Task: estimate the GGA-PBEsol result for the (110) facet of TiRuNiAl [No. 99] (film thickness 6.4 Å).
Answer: workfunction 4.65 eV

Task: estimate the GGA-PBEsol result for the (11-20) facet of La2Au2SnAs [No. 187] (film thickness 9.4 Å) (remark: doubtful: it includes the strain energy of another functional's geometry).
Answer: surface energy 1.07 J m⁻²

Q: What does GGA-PBE give for the (100) surface of Zr4CAs4 [I4/mmm] (4.6 Å film)?
A: The calculated band gap Eg is 0.55 eV.

Task: estimate the LDA result for the (11-20) facet of GaAl3AsSb3 [No. 160] (film thickness 8.6 Å) (remark: doubtful: it includes the strain energy of another functional's geometry).
Answer: surface energy 0.70 J m⁻²

Q: What does PBEsol0 give for the (0001) surface of Rh2O3 [R-3c] (18.7 Å film)?
A: The calculated lowest direct bandgap is 2.646 eV.
As measured, bulk Rh2O3 (III, Pbca) has a band gap of 1.2 eV.

Q: What does GGA-PBEsol give for the (110) facet of Mn2CoNi [No. 123] (film thickness 4.0 Å)?
A: The workfunction is 4.67 eV.

Task: estimate the RPBE result for a neutral magnesium-site vacancy in Mg3ZnO4 [No. 221] (32-atom cell, chemical potentials of the pure elements) (remark: doubtful: it includes the strain energy of another functional's geometry).
Answer: energy of formation 7.38 eV

Task: estimate the GGA-PBEsol result for a neutral oxygen-site vacancy (5-fold site) in post-perovskite calcium iridate (30-atom cell, chemical potentials of the pure elements).
Answer: energy of formation 3.22 eV

Task: estimate the GW (G0W0 from PBE) result for Li2TaNbO6 [No. 146].
Answer: calculated band gap Eg 5.95 eV

Task: estimate the MACE-MPA-0 (machine-learned potential) result for an ultrathin sheet of Zn4PbGe3O8 (remark: doubtful: the cell and its end members may not have kept one structure).
Answer: mixing energy relative to isostructural ZnPbO2 and ZnGeO2 sheets -24.77 meV/atom

Task: estimate the PET-OMat-S (machine-learned potential) result for Ta4CN [No. 11].
Answer: incompressibility 248 GPa

Task: estimate the GGA-PBE result for the (10-10) facet of Hf3As2S3 [No. 189] (film thickness 6.2 Å) (remark: doubtful: it includes the strain energy of another functional's geometry).
Answer: surface energy 1.58 J m⁻²